Calculated properties

| Compound | Case | Theory | Aluminum-27 nuclear quadrupole coupling eQV_zz/h [MHz] | Atomic spin population (Voronoi partitioning) [electrons] |
|---|---|---|---|---|
| alpha-Al$_2$O$_3$ | beryllium replacing aluminum ($\mathrm{Be_{Al}}$), charge 0, spin 1/2, about C1 symmetry, nucleus: Al with 6 O at 1.85 to 1.96 Å, 1.9 Å from the atom with the most spin | r2SCAN on HSE06 geometries | -2.14 | -0.005 |